Simulation summary

1. SnNaScS$_{4}$ (Imma, #74): AM05 (remark: doubtful: it includes the strain energy of another functional's geometry) formation energy -1.17 eV/atom
2. Pb$_{2}$Pd$_{4}$Mg$_{3}$ (P$\bar{3}$m1, #164): LDA (remark: doubtful: it includes the strain energy of another functional's geometry) formation energy -0.46 eV/atom
3. Sr$_{5}$Se$_{2}$S$_{2}$Te (Immm, #71): PET-OMat-S (machine-learned potential) formation energy -2.00 eV/atom
4. carbon dioxide (P4$_{2}$/mnm, #136), started as P42/mnm: MACE-MPA-0 (machine-learned potential) (remark: doubtful: it includes the strain energy of another functional's geometry) formation energy -1.50 eV/atom
5. Al$_{2}$NiRh (Fm$\bar{3}$m, #225): HSE06 formation energy -0.98 eV/atom
6. Al$_{3}$In$_{4}$P$_{5}$As$_{2}$ (R3m, #160): HSE06 formation energy -0.46 eV/atom
7. CuNi$_{4}$Sc (F$\bar{4}$3m, #216): RPA@r2SCAN (remark: doubtful: it includes the strain energy of another functional's geometry) formation energy -0.29 eV/atom
8. Pb2SeS (P-4m2): HSE06 (remark: doubtful: it includes the strain energy of another functional's geometry) formation energy -0.37 eV/atom
9. Pd$_{9}$CoMn$_{2}$ (I4/mmm, #139), I4/mmm order with 67% unlike pairs: PBEsol formation energy -0.11 eV/atom
10. magnesium sesquicarbide (C2/m, #12): PBEsol formation energy 0.20 eV/atom; vs measured: Mg2C3 (Pnnm): formation enthalpy = 79.5 kJ/mol, or 0.165 eV/atom (298 K)
11. Y$_{6}$CP$_{2}$S$_{3}$ (C2/m, #12): SG4 formation energy -1.73 eV/atom
12. In$_{4}$AsP$_{3}$S$_{8}$Se$_{8}$ (C2, #5): HSE06 (remark: doubtful: it includes the strain energy of another functional's geometry) formation energy -0.36 eV/atom
13. BaNbP2O8 (P-3m1): rSCAN (remark: doubtful: it includes the strain energy of another functional's geometry) formation energy -2.83 eV/atom
14. boron monoselenide (F$\bar{4}$3m, #216): r2SCAN+rVV10 formation energy 0.94 eV/atom
15. InZr$_{6}$Hf (Amm2, #38): HSE06 (remark: doubtful: it includes the strain energy of another functional's geometry) formation energy -0.08 eV/atom
16. Cd3N2 (C2/m): MACE-MPA-0 (machine-learned potential) formation energy 0.57 eV/atom; vs measured: Cd3N2 (Ia-3): formation enthalpy = 158 kJ/mol (298 K)